Compound; Functional; Remark; Diffusion barrier of the Se_AgV_Ag pair along [001] [eV]; Diffusion barrier of the Se_AgV_Ag pair along [1-30] [eV]; Se interstitial(cy) migration barrier along [1-30] [eV]
Se migration along the Σ5 (310)[001] symmetric tilt grain boundary in fcc Ag; RPBE; the same calculation in r2SCAN missed its lab check; 0.34; 0.54; 0.51